DFT results

crystal & symmetry & system & theory & remark & result \\
\hline
β-Si3N4 (0001) surface holding 6.0 F atoms and 6.0 NH species per nm² & - & surface F atom (bonded to Si, and to Zr of the adsorbate; level with the adsorbate-free surface's top heavy atom) beside intact adsorbed ZrCl4, θ = 0.67 nm⁻² & PBEsol ΔSCF on r²SCAN+rVV10 geometries & its lab check passed, but had no case like this & core-level F 1s binding energy (from the vacuum level of the adsorbate-free surface, calibrated to one measured line) 692.31 eV \\
beta-Ga2O3 (010) (clean surface) & - & C atom (in C2H5; bonded to 3 H and C) of reacted ZnEt2 (split into C2H5Zn (on Ga and O) and C2H5 (on Ga)), θ = 0.73 nm⁻² & r²SCAN+rVV10 & the surface is metastable, as it has a lower form; other products may be lower & shortest bond length C-H 1.09 Å; longest bond length C-H 1.11 Å; bond length C-C 1.54 Å; height above the adsorbate-free surface's top heavy atom 2.0 Å \\
CuCl (110) surface & - & ligand transfer Cl* + Ga(CH3)3 → CH3* + GaCl(CH3)2, which hands CH3 to a top Cu atom (originally bonded to 3 Cl), cell area 1.60 nm² & transition-state theory on HSE06-D3(BJ)//r²SCAN+rVV10 & r2SCAN+rVV10 missed its lab check on barriers; a higher saddle may lie on the way; a lower path may exist; other bonds change too; the products lie above the transition state; the whole slab distorted, so it may not be the real surface & log10 of the rate constant of crossing the barrier in s⁻¹ (from the adsorbed state, 150 °C) -3.8; log10 of the rate constant of crossing the barrier in s⁻¹ (from the adsorbed state, 250 °C) -0.8; log10 of the rate constant of crossing the barrier in s⁻¹ (from the adsorbed state, 350 °C) 1.2 \\
3C-SiC & F-43m & N on C's site next to interstitial H, 3C polytype, charge 0, C2v symmetry, local vibrational mode: the highest of 4 & r2SCAN & - & harmonic wavenumber 1650 cm-1; harmonic wavenumber (D in place of the defect's H) 1196 cm-1 \\
Cu & Fm-3m & ordered alloy with Be on 1 of 16 Cu sites, neutral Cu15Be cell of symmetry Im-3m, in tension along [110], other stresses relaxed & r2SCAN & - & true tensile stress (at 1% tensile strain) 1.36 GPa; true tensile stress (at 2.5% tensile strain) 2.99 GPa; true tensile stress (at 5% tensile strain) 4.53 GPa; true tensile stress (at 6.2% tensile strain) 4.72 GPa; true tensile stress (at 7.5% tensile strain) 4.67 GPa; true tensile stress (at 10% tensile strain) 3.11 GPa \\
α-quartz SiO2 & P3_221 & C-C pair (C_{O}–C_{Si}), global-minimum configuration found for each charge state & r2SCAN & depends on the cell's size; not checked against measurements & lowest principal value of the elastic dipole (positive if it expands the crystal) (charge 0) -11.3 eV; middle principal value of the elastic dipole (positive if it expands the crystal) (charge 0) 1.0 eV; highest principal value of the elastic dipole (positive if it expands the crystal) (charge 0) 9.5 eV \\
orthorhombic TiSi2 & Cmcm & vacancy-mediated migration of Ta, replacing titanium, paired with a titanium vacancy, with a < c < b & r2SCAN & not checked against measurements; an upper bound; activation energies built on it missed their lab check & migration barrier (along [100]) 5.53 eV; upper bound on the migration barrier (within the (010) plane) 6.03 eV; upper bound on the migration barrier (in all three dimensions) 7.39 eV; top of the highest hop in which the guest moves (above the lowest guest-vacancy pair) 4.74 eV \\
reaction Mo(C6H6)(CO)3* → Mo(cyclo[CCHCHCHCHCH])(CO)3* + H* on Mo(110) precovered with 11.4 O per nm² & - & A = 1.75 nm² & r²SCAN+rVV10//rev-vdW-DF2 & the same calculation in rev-vdW-DF2 missed its lab check on clean surfaces' barriers; the layer has a lower arrangement that the search missed; the layer rearranges into a higher form than its reference, and a lower one may exist; any barrier to entering the layer is left out & energy of the transition state relative to the gas-phase reactant -0.48 eV \\
Pd(111) (clean surface) & - & ordered monolayer of the amine C18H39N (R-NH2 → RNH2*, R = octadecyl) & rev-vdW-DF2 & this kind of calculation missed its lab check; r2SCAN+rVV10's magnetism here may be an artefact & packing density with the lowest energy per molecule (out of 3.81, 4.36 and 5.09) 3.81 molecules/nm² \\
MgZnO2(Pmc21):W_Mg 6.25%, 1.3×10²¹ cm⁻³ & - & ordered alloy, periodic array of neutral dopants, at the undoped r2SCAN lattice, site symmetry m & r2SCAN & not checked against measurements; another form is close in energy, and other methods may prefer it & mean nearest-neighbor distance of W 2.031 Å; shortest nearest-neighbor distance of W 1.924 Å; longest nearest-neighbor distance of W 2.327 Å; displacement of W from the lattice site 0.40 Å; magnetic moment per dopant 2 μB; mean nearest-neighbor distance of the replaced atom in the undoped host 1.964 Å \\
aminated monoclinic HfO2(001), with 3.8 bridging NH2 and 3.8 bridging OH per nm², after adding 3.8 HF per nm² & - & one impact of a neutral 25 eV Ar atom, normal incidence aimed 0.12 Å from F and 1.94 Å from Hf, these being 0.3 Å above and 0.8 Å below the top respectively, slab at 0 K & r²SCAN molecular dynamics & one trajectory, not a mean & greatest depth of the Ar (below the host's highest atom, negative above it) -0.69 Å; closest approach of the projectile to any F atom 1.55 Å; closest approach of the projectile to any H atom 2.20 Å; closest approach of the projectile to any Hf atom 2.53 Å; closest approach of the projectile to any N atom 3.09 Å; closest approach of the projectile to any O atom 2.47 Å \\
amorphous indium-gallium oxide (2:1 In:Ga) & - & Ga atom (bonded to 4 O at 1.79 to 2.01 Å), quenched structure 3, no defects & r2SCAN & such values missed their lab check; a learned potential made the glass & quadrupole coupling C_Q of ⁷¹Ga 28.8 MHz; field-gradient asymmetry η 0.42 \\
excess Ir atom in non-crystalline Si4O5N2 & - & charge q = +2, E_F − E_VBM = E_g/2, mean of the per-cell minimum-energy sites & DD-PBE0 on r²SCAN geometries & not checked against measurements; a learned potential made the glass & solution energy (against a free Ir atom) -0.82 eV \\
O interstitial in amorphous Ga-Zn-O (Ga:Zn = 2:1) & - & at a site where it rests at charge 0 as a peroxide ion, with O bonded to Ga at 1.95 Å, Zn at 2.03 Å, Ga at 2.03 Å, and O bonded to Ga at 1.99 Å, Zn at 2.22 Å, Fermi level at the conduction band minimum, against ½O2 & HSE06 (relaxed in HSE06) & a learned potential made the glass; not checked against measurements, and a related check on crystals missed; one site in one model; a lower form of another sort isn't counted & formation energy (charge -1) 0.29 eV \\
amorphous mixed oxide of indium, gallium and zinc in the atomic proportions 1:3:6 & - & O atom (bonded to 1 Ga and 2 Zn; 2.95 Å from the defect) at an O vacancy (charge +2; the missing O was bonded to 1 Ga and 2 Zn; nearest metals Zn at 1.8 Å, Ga at 2.4 Å, Zn at 2.5 Å, Zn at 2.7 Å and Ga at 2.8 Å) & LAK on r²SCAN geometries & such values missed their lab check; a learned potential made the glass; includes a lasting rearrangement of the glass & quadrupole coupling C_Q of ¹⁷O -5.22 MHz \\
zinc blende Si0.5Ge0.5 & - & Si-site Ni (Ni_{Si}), an ordered alloy, charge -2, spin 1, about C3v symmetry, nucleus: Si with 4 Ge at 2.40 Å, 7.84 Å from the atom with the most spin, mean of 6 alike & DD-PBE0 on HSE06 geometries & - & net spin on the atom (in its Voronoi cell) 0.012 electrons \\